| Compound | Case | Functional | Remark | Result |
|---|---|---|---|---|
| baddeleyite (O2Zr) | substitutional C on the O site, 3-fold Zr-coordinated O site, mean distance 2.09 Å, total magnetic moment 1 μB for q = +5 and 0 μB for q = +4, metastable configuration for q = +4 | HISS | it has rearranged away from the named sites; one charge is never the lowest (negative U); such barriers missed their lab check, and real ones can be far lower | height of the crossing point above the initial-state minimum in the configuration coordinate diagram, electron capture at q = +5 0.29 eV; activation barrier for capture of an electron at charge +5, Marcus model 0.14 eV |
| nitrogen dangling bond with two Si neighbours and one Al neighbour plus an added H atom, near the interface of Si3N4 grown on the polar faces of Al0.25Ga0.75N | 1.1 Å into amorphous Si3N4 from interface 1 (metal-polar Al0.25Ga0.75N(0001)/Si3N4) | HSE | one site in one model; a lower structure may be missing; not checked against measurements | E_bind(H) (isolated-atom reference, exothermic positive, E_F at midgap of Al0.25Ga0.75N) 3.75 eV; energy gain on capture of a neutral H atom from vacuum (Fermi level at the Al0.25Ga0.75N conduction-band minimum, positive if exothermic) 1.89 eV |
| intermediate of the gas-phase ligand exchange Cu(dmap)2 + SiH3N(CH3)2 → Cu(N(CH3)2)(dmap) + SiH3OCH(CH2N(CH3)2)(CH3) | doublet, with both the old and the new bonds; dmap: 1-dimethylamino-2-propoxide | r2SCAN-D4//ωB97X-D3(BJ) | not checked against measurements | 298 K enthalpy referenced to the isolated reactants -33.5 kJ mol⁻¹ |
| 4H-CSi | substitutional Cl on the C site adjacent to substitutional B on the C site, 4H polytype, charge -2, on the C site with 4 Si at 1.88 to 1.90 Å and the C site with 4 Si at 1.89 Å, atom: Cl with 4 Si at 2.17 to 2.62 Å, part of the defect | HSE06 ΔSCF on r2SCAN geometries | such values missed their lab check, which had only other elements | Cl 2p XPS chemical shift vs. Cl on the C site (q = +3) -3.03 eV |
| gaseous GeCl2(thf) | name: dichloro(tetrahydrofuran)germanium | G0W0@ωB97X-D3(BJ)//ωB97X-D3(BJ) | - | ionization energy of occupied level 1, counted from the highest, degenerate levels grouped 9.3 eV; ionization energy of occupied level 2, counted from the highest, degenerate levels grouped 10.6 eV; ionization energy of occupied level 3, counted from the highest, degenerate levels grouped 10.9 eV; ionization energy of occupied level 4, counted from the highest, degenerate levels grouped 11.1 eV; ionization energy of occupied level 5, counted from the highest, degenerate levels grouped 11.5 eV; ionization energy of occupied level 6, counted from the highest, degenerate levels grouped 11.7 eV |
| amorphous Ga-Zn-O with Ga:Zn = 1:1 | O atom (bonded to 1 Ga and 2 Zn; 3.08 Å from the defect) at interstitial H (charge -1; as H on metal; nearest metals Zn at 1.7 Å, Zn at 1.7 Å, Zn at 3.2 Å, Ga at 3.3 Å and Ga at 3.3 Å) | r²SCAN | not checked against measurements; a learned potential made the glass; usually not the lowest form at this charge; without the cell's charged background, about 0.2 eV higher per unit of positive charge; with the core hole its sign may differ | initial-state O 1s core-level binding energy shift relative to the O average in the defect-free film -0.36 eV; defect-induced initial-state shift in the O 1s binding energy of the same atom 0.14 eV |
| bare Ge(100) p(2×2) surface with tilted dimers | C atom (bonded to 3 C) of intact adsorbed Pt(MeCp)Me3, θ = 0.78 nm⁻² | r2SCAN on r2SCAN+rVV10 geometries | partly dissociated, with a bond stretched by over 18%; at best metastable, as a reacted form is lower | Bader atomic charge q(C) in the electronic ground state -0.10 e |
| amorphous In-Ga-O with In:Ga = 1:5 | Ga atom (bonded to 4 O; 3.46 Å from the defect) at an O vacancy with one H 2.9 Å away (charge -1; as H on metal; the missing O was bonded to 4 Ga; the metals nearest to the vacant site are Ga at 1.4 Å, Ga at 1.5 Å, Ga at 2.4 Å, Ga at 3.5 Å and Ga at 3.8 Å) | r²SCAN | such values missed their lab check; a learned potential made the glass; metals trap two of the electrons, and in HSE06 such forms are almost never as stable as charge +1 | ⁷¹Ga NMR quadrupolar coupling parameter C_Q 28.4 MHz; electric-field-gradient (EFG) asymmetry η 0.76 |
| a-InGaZnO4 (6.9 OH/nm²) | band of the symmetric C-H stretch of CH2 bonded to C and N (2 modes per cell) at the reacting site before the step O-H* + O-SiH2(NEt2)* → (O)2SiH2* + HNEt2 (earlier: SiH2(NEt2)2 binds at O-H and loses NEt2 as HNEt2), 1.2 nm² supercell | r2SCAN+rVV10 | not checked against measurements; one small patch, and a learned potential made the glass | per-cell infrared absorption intensity for light polarized normal to the surface 28 km/mol |
| CH2_ads on rhodium (100) | - | rev-vdW-DF2 | this method missed its lab check | formation energy (reference species: CH4(g), H2(g)) 0.55 eV |
| atomic Cl adsorbed on Si-terminated tetragonal WSi2(112) precovered with 4.8 I per nm² | 1.24 nm² cell | rev-vdW-DF2 | the surface itself rearranges; the layer rearranges into a higher form than its reference, and a lower one may exist | Bader charge on the adsorbate (net) -0.73 e; adsorption-induced work function shift Δφ -0.12 eV; highest harmonic vibrational frequency of the adsorbate 321 cm^-1 |
| pristine Pt(111) surface | reaction Ta(NMe2)5 → Ta(NMe2)4* + NMe2* (dissociative adsorption), surface cell area 1.07 nm² | r2SCAN+rVV10 | crowded by its periodic images; its electronic state is in doubt; the saddle covers only a later part of the step; the saddle may be that of another motion | zero-point correction to the activation barrier from an intermediate -0.02 eV; ΔE_ZPE of the TS with respect to the separated reactants -0.06 eV |